* FeNiRh2 (I-4m2): r2SCAN meta-GGA electric field gradient Vzz at Fe -0.70 ×10²¹ V/m², asymmetry parameter η of the Fe EFG tensor 0.00, electric field gradient Vzz at Ni 1.77 ×10²¹ V/m², asymmetry parameter η of the Ni EFG tensor 0.00, magnitude of the Ni quadrupole coupling constant 6.93 MHz, frequency of the uppermost Ni NQR line 3.47 MHz
* GdAcV2O8 (I-4m2, #119): r2SCAN meta-GGA E_f -3.24 eV atom⁻¹
* LaYCo17 (R3m): r2SCAN meta-GGA electronic density of states at the Fermi level N(EF) 0.91 per eV per atom
* MgNiTi(PO4)3 (R3c, #161): r²SCAN+U average Bader volume of Mg 5.2 Å^3, average Bader volume of Ni 7.8 Å^3, average Bader volume of Ti 6.8 Å^3, average Bader volume of P 2.8 Å^3, average Bader volume of O 15.2 Å^3